Calculated properties

r²SCAN predicts that an O atom (bonded to 2 In, 1 Ga and 1 Zn; 3.98 Å from the defect) at an O vacancy (charge +2; the missing O was bonded to 3 In and 1 Ga; nearest metals Ga at 2.1 Å, In at 2.4 Å, In at 2.4 Å, In at 2.6 Å and In at 3.1 Å) in amorphous InGaZnO4 of low density (5.53 g/cm³) (remark: such values missed their lab check; a learned potential made the glass) has an oxygen-17 quadrupolar coupling C_Q of 2.69 MHz and an electric field gradient asymmetry parameter of 0.60.